Computed values

With r²SCAN shifted to the HSE06 gap, we obtain for Ba<sub>2</sub>(O<sub>2</sub>)F<sub>2</sub> (space group P2<sub>1</sub>/c) a refractive index at 589 nm (at 24° from a) of 1.64, a refractive index at 589 nm (at 16° from c) of 1.66 and a refractive index at 589 nm (along b) of 1.72.
With r²SCAN+rVV10 shifted to the HSE06 gap, we obtain for hafnium zirconium selenide (HfZrSe<sub>4</sub>) (space group C2/m) a refractive index at 589 nm (perpendicular to the bc plane) of 3.35, a refractive index at 589 nm (along b) of 4.68 and a refractive index at 589 nm (along c) of 4.73.
With r²SCAN shifted to the HSE06 gap, we obtain for CsBa2PuO5 (space group Immm) a refractive index at 589 nm (along a) of 1.95, a refractive index at 589 nm (along b) of 1.97 and a refractive index at 589 nm (along c) of 2.05.
With r²SCAN+U shifted to the HSE06 gap, we obtain for sodium uranium oxide (NaU<sub>3</sub>O<sub>8</sub>) (space group P-62m) a refractive index at 589 nm (across c) of 2.22 and a refractive index at 589 nm (along c) of 2.25.
Calculations on potassium lithium strontium fluoride (K<sub>2</sub>Li<sub>2</sub>SrF<sub>7</sub>) (space group C2/m) with r²SCAN shifted to the HSE06 gap yield a refractive index at 589 nm (at 37° from a) of 1.30, a refractive index at 589 nm (along b) of 1.34 and a refractive index at 589 nm (at 44° from c) of 1.36.
Calculations on RbLiInBr3 (space group P21/m) with r²SCAN+rVV10 shifted to the HSE06 gap yield a refractive index at 589 nm (at 21° from a) of 1.85, a refractive index at 589 nm (along b) of 1.89 and a refractive index at 589 nm (at 24° from c) of 1.90.
With r²SCAN+rVV10 shifted to the HSE06 gap, we obtain for C9H23N3Si (space group P-1) a refractive index at 589 nm (at 53° from c) of 1.61, a refractive index at 589 nm (at 43° from b) of 1.62 and a refractive index at 589 nm (at 47° from c) of 1.63.
Calculations on TlPbSeI (space group R3m) with r²SCAN+rVV10 shifted to the HSE06 gap yield a refractive index at 589 nm (across c) of 3.43 and a refractive index at 589 nm (along c) of 3.81.